DFT results

Q: What does r2SCAN meta-GGA give for a single Ba impurity atom in fluorosilicate glass (FSG) (SiOF) with 7% F (in charge state +2, mean value across supercells) (remark: the glass is a bond-switching model)?
A: The Ba Bader charge, transition-state configuration of migration is 1.74 e, the total magnetization at the diffusion saddle point is 0 Bohr magnetons, the shortest interatomic distance to Ba at the migration transition state is 2.57 Å and the E_strain(TS) of the amorphous host, migration is 1.65 eV.